crystal	space group	case	theory	remark	result
splitting of CH$_{2}$CO* into co-products CH$_{2}$* and CO* on the (0001) face of cobalt	-	-	optB88-vdW//rev-vdW-DF2	not checked against measurements	ΔE$_{rxn}$ (species adsorbed separately) -0.59 eV
gas-phase ligand-exchange pathway from Ir(acac)(CO)$_{2}$ + SiH$_{2}$Cl$_{2}$ to IrCl(CO)$_{2}$ + SiH$_{2}$ClOC(CH$_{3}$)(CHC(CH$_{3}$)(O))	-	acac: acetylacetonate	transition-state theory with Eckart tunneling on PW6B95-D3(BJ)//ωB97X-D3(BJ)	not checked against measurements	log10 rate constant (cm3 molecule-1 s-1, 100 °C, high-P limit) -27.1; log10 rate constant (cm3 molecule-1 s-1, 200 °C, high-P limit) -24.6; log10 rate constant (cm3 molecule-1 s-1, 300 °C, high-P limit) -23.0; log10 rate constant (cm3 molecule-1 s-1, 400 °C, high-P limit) -21.8
S-covered Al(111) at a coverage of 1.2 S atoms/nm², starting from the clean surface	-	A = 0.83 nm² per surface cell	rev-vdW-DF2//r2SCAN+rVV10	r2SCAN+rVV10 missed its lab check on level shifts	electron work function 4.38 eV; Δφ vs. the unmodified surface 0.14 eV
antipolar orthorhombic (Pbca) Hf0.5Zr0.5O2 with Si on 12.5% of the cation sites	-	stress-free, one quasi-random Hf14Zr14Si4O64 cell	LDA	not checked against measurements	min(a$_{pc}$, b$_{pc}$, c$_{pc}$) 4.963 Å; b$_{pc}$ (a$_{pc}$ ≤ b$_{pc}$ ≤ c$_{pc}$) 5.008 Å; largest pseudocubic lattice parameter 5.148 Å
alpha-quartz O$_{2}$Si	-	C–vacancy complex (C$_{\mathrm{Si}}$–Va$_{\mathrm{O}}$), charge +2, atom: O with 1 C at 1.29 Å and 1 Si at 1.73 Å, 1.3 Å from the defect	r2SCAN ΔSCF	such values missed their lab check; an unsure alignment	O 1s core-level shift relative to the perfect crystal 3.61 eV; initial-state term of ΔE$_{B}$(O 1s) (defective minus perfect crystal) 3.70 eV
the reaction Nb(CO)2* → Nb(CO)* + CO* on Si-terminated NbSi2(10-12)	-	-	rev-vdW-DF2	this method puts whole depositions too far uphill; the surface itself rearranges	ΔE$_{rxn}$ (species adsorbed separately) -0.14 eV
hydrogenated amorphous silicon carbonitride (SiCN:H) with 39% H (modelled as Si36N22C28H54)	-	reaction Si-CH3 + H2O → Si-OH + CH4 of one molecule with one Si-CH3 bond, at one 1.86 Å bond picked as typical, with the attacked Si bonded to 2 N and 2 C, and the leaving C to 3 H and 1 Si at angles of 110°, 110° and 113° to the bond	PBE0-D3(BJ) on r2SCAN+rVV10 geometries	not checked against measurements; the glass is a bond-switching model	initial-state energy (molecule next to the bond) referenced to the free gas and the bare glass -0.47 eV
4H-SiC	P63mc	interstitial Au, net spin 1 μB at charge 0 and 0 μB at charge -1, in a metastable form at charge 0	DD-r2SCAN	one charge is never the lowest (negative U)	(0/-) defect level above the top of the valence band 2.36 eV; (0/-) defect level below the bottom of the conduction band 1.14 eV